When cadmium indium telluride (CdIn2Te4) [#87] is calculated with PBEsol, the frequency of the lowest Γ-point optical mode (negative values denote imaginary frequencies) is 38.73 1/cm. When SnGe8C3 [#25] is calculated with r²SCAN+SOC, the density of electronic states g(E) within roughly 0.4 eV on either side of the Fermi level is 0.164 states/eV per atom.